Within LAK on r2SCAN geometries, an O atom (bonded to 1 In and 2 Ga; 3.68 Å from the defect) at interstitial H (charge +1; as a hydroxyl; nearest metals Ga at 2.4 Å, Ga at 2.5 Å, Ga at 3.2 Å, Ga at 3.2 Å and In at 3.5 Å) in In-Ga-Zn oxide (amorphous, 2:3:1 metal atomic ratio) (remark: such values missed their lab check; a learned potential made the glass; includes a lasting rearrangement of the glass) is found to have a ¹⁷O NMR quadrupolar coupling parameter C_Q of 3.95 MHz.
An O atom (bonded to 3 In; 1.57 Å from the defect) at interstitial H (charge +1; as a hydroxyl; nearest metals In at 2.6 Å, In at 2.7 Å, In at 2.8 Å, In at 2.9 Å and In at 3.0 Å) in amorphous ternary oxide containing indium and zinc in a mole ratio of 5 to 1 was studied in DFT (r2SCAN) (remark: such values missed their lab check; a learned potential made the glass), where its ¹⁷O NMR quadrupolar coupling parameter C_Q equals 3.20 MHz and its EFG tensor asymmetry equals 0.74.
An O atom (bonded to 3 Ga; 2.63 Å from the defect) at an O vacancy (charge +2; the missing O was bonded to 3 Ga; nearest metals Ga at 1.5 Å, Ga at 2.0 Å, Ga at 2.8 Å, Ga at 3.0 Å and Ga at 3.4 Å) in amorphous Ga-Zn oxide (Ga:Zn = 5:1) was studied in HSE06 on r2SCAN geometries (remark: such values missed their lab check; a learned potential made the glass), where its ¹⁷O NMR quadrupolar coupling parameter C_Q equals 4.82 MHz.
Within DFT (r2SCAN), an O atom (bonded to 3 In; 3.56 Å from the defect) at interstitial H (charge -1; as a hydroxyl; nearest metals Zn at 2.3 Å, Zn at 2.4 Å, In at 2.5 Å, Zn at 2.7 Å and Ga at 2.8 Å) in In-Ga-Zn oxide (amorphous, 5:1:3 metal atomic ratio) (remark: such values missed their lab check; a learned potential made the glass; the structure isn't a minimum in HSE06; it may ionize in a larger cell; metals trap two of the electrons, and in HSE06 such forms are almost never as stable as charge +1; includes a lasting rearrangement of the glass) is found to have a ¹⁷O NMR quadrupolar coupling parameter C_Q of 4.53 MHz and an EFG tensor asymmetry of 0.28.
Within HSE06 on r2SCAN geometries, an O atom (bonded to 1 In and 3 Zn at 2.00 to 2.15 Å) in amorphous ternary oxide containing indium and zinc in a mole ratio of 1 to 3 (quenched sample no. 7, free of defects) (remark: such values missed their lab check; a learned potential made the glass) is found to have a ¹⁷O NMR quadrupolar coupling parameter C_Q of 3.58 MHz.
An O atom (neighbours Ga at 1.89 Å (which has 4 O), Ga at 1.95 Å (5 O), Zn at 2.08 Å (4 O), Ga at 2.09 Å (4 O); 3.67 Å from the defect) at an O vacancy holding two H (charge 0; as two H on metals; the missing O was bonded to 2 Ga and 2 Zn; nearest metals Zn at 1.7 Å, Ga at 2.0 Å, Ga at 2.2 Å, Zn at 2.4 Å and Zn at 3.5 Å) in amorphous Ga-Zn oxide (Ga:Zn = 2:1) was studied in HSE06 on r2SCAN geometries (remark: such values missed their lab check; a learned potential made the glass), where its ¹⁷O NMR quadrupolar coupling parameter C_Q equals 2.81 MHz and its EFG tensor asymmetry equals 0.70.
An O atom (bonded to 2 Ga and 1 Zn; 2.73 Å from the defect) at an O vacancy holding one H (charge -1; as H on metal; the missing O was bonded to 2 Ga and 1 Zn; nearest metals Ga at 1.8 Å, Ga at 1.8 Å, Zn at 2.4 Å, Zn at 3.0 Å and Zn at 3.3 Å) in amorphous ternary oxide containing gallium and zinc in a mole ratio of 1 to 1 was studied in HSE06 on r2SCAN geometries (remark: such values missed their lab check; a learned potential made the glass; metals trap two of the electrons), where its ¹⁷O NMR quadrupolar coupling parameter C_Q equals 4.92 MHz.
An O atom (bonded to 1 In and 2 Ga at 1.86 to 2.24 Å) in In-Ga-Zn oxide (amorphous, 3:2:1 metal atomic ratio) (quenched sample no. 5, free of defects) was studied in DFT (r2SCAN) (remark: such values missed their lab check; a learned potential made the glass), where its ¹⁷O NMR quadrupolar coupling parameter C_Q equals 5.39 MHz and its EFG tensor asymmetry equals 0.53.